Computed values

WC gives La2YSe3 [Immm] (remark: doubtful: it includes the strain energy of another functional's geometry) an energy relative to the composition-weighted average of LaSe and YSe in their Fm-3m forms of 10.07 meV atom⁻¹.